Simulation summary

clean GaN(10-10), reaction NH3(g) → NH2* + H* (dissociative adsorption; NH2 goes to the Ga atom and H to the N atom) at two top atoms that surface each other across a trough (bare Ga and bare N), 1.32 nm² cell by RPBE//r2SCAN+rVV10 (remark: not checked against measurements) => E_ads before reaction (negative = bound) -1.04 eV, reaction energy relative to the separated reactants -1.09 eV
thermal atomic layer deposition of Mo on Mo(111) using Mo((CH3)3CN)2(N(CH3)2)2 followed by H2O, doses: 10 Pa for 2 s then 100 Pa for 10 s, with 5 s purges by a mean-field microkinetic model on optB88-vdW//rev-vdW-DF2 (worse than guessing on published processes) (remark: this model missed its lab check; the model has no sink for the precursor's carbon, so any that stays limits growth; saturation is unsure, as dense layers rebuild the surface; self-limited growth) => net Mo loading per cycle at T = 400 °C 3.0 atoms/nm²
clean Ge(111)-(2×2) adatom reconstruction, reaction SiH2Cl2(g) → SiH2Cl* + Cl* (dissociative adsorption; SiH2Cl goes to the Ge rest atom and Cl to the Ge adatom) at an adatom and the nearest rest atom (bare Ge and bare Ge), 1.66 nm² cell by rev-vdW-DF2//r2SCAN+rVV10 (remark: r2SCAN+rVV10 missed its lab check on barriers) => surface reaction barrier from the adsorbed reactant, E_act 0.53 eV, ΔE‡ measured from the infinitely separated reactants 0.17 eV, energy barrier of the reverse step 0.94 eV, effective energy barrier (largest climb from any state to any later state on the path) 0.53 eV
gas-phase reaction Al(N(CH3)2)2Cl → Al(N(CH3)2)Cl + N(CH3)2 by rev-vdW-DF2//PBE0-D3(BJ) (remark: not checked against measurements) => enthalpy change for the reaction at 298 K 351.9 kJ mol⁻¹
cubic CoSi (P213, cubic), free-standing 0.66 nm thick (100) film, 12 atomic layers, both faces Co/Si-terminated and cut 0.87 Å above the next Co/Si layer, with 5.2 N atoms/nm² adsorbed in an ordered layer on the top face, 300 K, current along the more conductive in-plane <100> axis by PBEsol on rescaled r2SCAN geometries (remark: not checked against measurements; functionals differ widely on its moments) => ballistic conductance per unit width 2.50 G₀/nm, ballistic conductance normalised to cross-sectional area 0.294 ×10¹⁵ S/m², ballistic G/A as a fraction of the bulk value 3.89, conductivity normalised by its bulk value at the same constant τ 2.51, majority-spin ballistic conductance fraction G_maj/(G_maj + G_min) 46 %, ballistic conductance normalised by that of the bare film for the same transport direction 0.733
fluorinated (-111) facet of m-HfO2 carrying 18.3 F per square nanometre, reaction Hf(NH3)* + NH3(g) → Hf(NH3)2* at a top Hf atom (originally bonded to already come out onto the surface, 6.3 Å from its site, and has 6 F), in a rebuilt form of the surface, 1.31 nm² cell by RPBE//r2SCAN+rVV10 (remark: not checked against measurements; the surface has many rebuilt forms, and lower ones may exist; the surface is metastable, as it has a lower form) => reaction energy of the ligand uptake step -1.16 eV
cubic Cu (Fm-3m, cubic), W-P pair (W on Cu's site and P on Cu's site), 108-site supercell, 3.62 Å apart, on lattice sites 3.57 Å apart, sharing 4 host neighbours by PBEsol on rescaled r2SCAN geometries (remark: the same calculation in r2SCAN missed its lab check on indium's pairs in Cu and Ag) => E_bind (> 0 attractive, < 0 repulsive) -0.132 eV
Si2H6 on clean Ta-terminated θ-TaN(0001), coverage 1.12 per nm², reacted: split into 2 × SiH3 (on Ta), 1 Si-Si bond opened by rev-vdW-DF2 (remark: the same calculation in r2SCAN+rVV10 missed its lab check; the surface is metastable, as it has a lower form; other products may be lower) => energy change on reactive adsorption of the gas-phase molecule (negative if exothermic) -5.33 eV